Calculations on Ga₆AlP₂As₅ (Cm) (uniaxial strain ∥ [100]: +1%, transverse dimensions constant) with HSE06@PBE (remark: doubtful: the k-mesh, or the interpolation on it, may be too coarse) yield a theoretical band gap of 1.38 eV. With DFT (r2SCAN), we obtain for CuBiTe₂ (R-3m) (6 GPa) a theoretical band gap of 0.00 eV. With HSE06@PBE, we obtain for ordered Ge₀.₇₅Si₀.₂₅O₂ (C2) (uniaxial strain ∥ [100]: +3%, transverse dimensions constant) a theoretical band gap of 5.45 eV. With B3LYP, we obtain for SnPbSeTe (Pmn2₁) (remark: doubtful: the k-points may have missed a band edge, or a crossing of bands) a theoretical band gap of 1.56 eV. Calculations on cesium-I (under biaxial strain of +3% in the (111) plane, other dimensions fixed) with PBE+SOC yield a theoretical band gap of 0.00 eV. Experiment gives unstrained Cs (bcc, Im-3m) a band gap of 0 eV (a metal, no gap). Calculations on Sr₂SnTiO₆ (I4/m) with PBE+U yield a theoretical band gap of 2.89 eV. With rev-vdW-DF2, we obtain for BaCaHf₂O₆ (P4/mmm) (using the BaSrHf₂O₆ cell parameters) a theoretical band gap of 3.62 eV. Calculations on gallium nitride with PBE0@PBE yield a theoretical band gap of 3.58 eV. Measurements on it find a band gap of 3.4 eV (2H).